DFT results

formula  case  method  E_HOMO [eV]  LUMO level (possibly a diffuse orbital) [eV]  continuum solvation energy [kJ mol⁻¹]  μ [D]
[Ru(C2H4NO2)(OH)(H2O)3](aq)  octahedral, singlet, ligand bound by 1 amine N and 1 carboxyl O; ligand, in any protonation state: glycinate  ωB97M-V/SMD//B3LYP-D4 with no outer waters  -7.052  0.607  -227.2  16.16